First-principles data

the gas-phase dissociative ionization e⁻ + Sc(tBu)Cl2 → ScCl2⁺ + tBu + 2 e⁻ was studied in ωB97M-V//ωB97X-D3(BJ) (remark: not checked against measurements), where its thermodynamic threshold energy at 0 K equals 9.75 eV.
The C primary knock-on atom (PKA) in SiC (F-43m, #216) (struck atom bonded to 4 Si, 35.7 eV transferred, single event, 184 atoms per cell, 0 K, initial momentum along [-0.2 -1 -0.57], 29° off the direction to a bonded atom, Si lying 1.6 Å downrange at a lateral offset of 0.9 Å) was studied in PBEsol on r²SCAN geometries (remark: not checked against measurements), where its stored energy of the relaxed damage equals 5.76 eV.